Calculated properties

Calculations on Pd₈Y₂As (space group P4/mmm) with DFT (r2SCAN) yield a R(450 nm) of 52 %, a R(550 nm) of 53 %, a R(633 nm) of 55 % and a R(650 nm) of 55 %. Calculations on Sn₃Pd₅Sr (space group Cmcm) with DFT (r2SCAN) yield a R(450 nm) of 52 %, a R(550 nm) of 58 %, a R(633 nm) of 60 % and a R(650 nm) of 61 %. With r²SCAN+rVV10, we obtain for Ba₄Se₃Cl (space group I4/mmm) a R(450 nm) of 12 %, a R(550 nm) of 8 %, a R(633 nm) of 5 % and a R(650 nm) of 4 %. Calculations on ZnCuPd₂Sc₄ (space group R-3m) with DFT (r2SCAN) yield a R(450 nm) of 26 %, a R(550 nm) of 33 %, a R(633 nm) of 52 % and a R(650 nm) of 54 %. With DFT (r2SCAN), we obtain for Pd₃Ca (space group I4/mmm) a R(450 nm) of 47 %, a R(550 nm) of 51 %, a R(633 nm) of 53 % and a R(650 nm) of 53 %. With r²SCAN+rVV10, we obtain for Co₃La₂ (space group P-3m1) a R(450 nm) of 54 %, a R(550 nm) of 58 %, a R(633 nm) of 54 % and a R(650 nm) of 54 %. Calculations on Pt₄Rh₄Nb (space group I4/mmm) with DFT (r2SCAN) yield a R(450 nm) of 69 %, a R(550 nm) of 65 %, a R(633 nm) of 66 % and a R(650 nm) of 67 %. Calculations on PtAg4Au (space group P4/mmm) with DFT (r2SCAN) yield a R(450 nm) of 57 %, a R(550 nm) of 67 %, a R(633 nm) of 75 % and a R(650 nm) of 75 %.